DFT results

| Crystal | Symmetry | Theory | Remark | Energy relative to the CsCl type structure [meV/atom] |
|---|---|---|---|---|
| BrCs | No. 160 | MS2 | doubtful: it includes the strain energy of another functional's geometry | 7.46 |
| RuSi | No. 62 | HSE06 | doubtful: it includes the strain energy of another functional's geometry | 115.6 |
| BaZn | No. 63 | MACE-MPA-0 (machine-learned potential) | doubtful: it relaxed to a cell whose proportions differ from the given one's by over 8% | 10.90 |
| NbMo | Imma | HSE06 | doubtful: it includes the strain energy of another functional's geometry | 8.07 |